Simulation summary

| Crystal | Case | Functional | Spin magnetic moment within the atom-centered spheres of the TiO₂ at 90.34 fs into the trajectory [μ_B] | Spin magnetic moment within the atom-centered spheres of the TiO₂ at 116.22 fs into the trajectory [μ_B] | Spin magnetic moment within the atom-centered spheres of the TiO₂ at 145.8 fs into the trajectory [μ_B] | Spin magnetic moment within the atom-centered spheres of the TiO₂ at 181.32 fs into the trajectory [μ_B] |
|---|---|---|---|---|---|---|
| initially bare TiN(100), then modified (N replaced by O: 2.8 per nm²) | recoil ejection of TiO2 from the surface, kick along the outward normal to the group TiO2 as a whole with ligands that it shared with its neighbours, which has 3 Ti-N and 8 O-Ti bonds to the surface and whose Ti lies 0.22 Å below the highest atom, 0.71 nm² cell at 0 K, one trajectory after a recoil of 16.18 eV | r²SCAN molecular dynamics | 0.47 | 0.33 | 0.07 | 0.02 |